Computed values

- CuNb₂Ge [P4/mmm, No. 123]: r2SCAN (remark: without LO-TO splitting) highest optical phonon frequency at Γ 273 cm-1
- CuPtRhNb [I4̄m2, No. 119]: PBEsol heat of formation -0.51 eV atom⁻¹
- Zn₅Mg₃S₈ [P3m1, No. 156]: PBEsol calculated electronic band gap 2.23 eV
- hexagonal vanadium diboride: MS2 DOS within ~0.4 eV of EF 0.394 states/eV per atom
- Tl₂HSBr [P2₁/m, No. 11]: PBEsol total (electronic + ionic) dielectric constant 31.2
- SrAgPdSi2 [I-4m2]: PBEsol heat of formation -0.55 eV atom⁻¹
- BiSbTe₃ [P2₁/m, No. 11]: PBEsol atomic volume 34.6 Å3/atom
- HgZnS₂ [P3m1, No. 156]: PBEsol+U+D4 G_VRH 21.32 GPa, Young's modulus (Voigt–Reuss–Hill average) 58.05 GPa, elastic stiffness c11 92.55 GPa, elastic stiffness c12 53.37 GPa, elastic stiffness c13 52.38 GPa
- Sc₄AsSe₃ [Cmmm, No. 65]: PBEsol lowest ω_opt(Γ) (< 0 if imaginary) 83.25 cm-1
- SnAgPd₂ [P4/mmm, No. 123], in the Au₂AgSn lattice: PBEsol calculated electronic band gap 0.00 eV
- Hg2Mg3S3Te2 [R3m]: MACE-MPA-0 (machine-learned potential) (remark: without LO-TO splitting) highest optical phonon frequency at Γ 314 cm-1
- Pb₂SnO₄ [P1, No. 1]: rVV10 lowest ω_opt(Γ) (< 0 if imaginary) 49.83 cm-1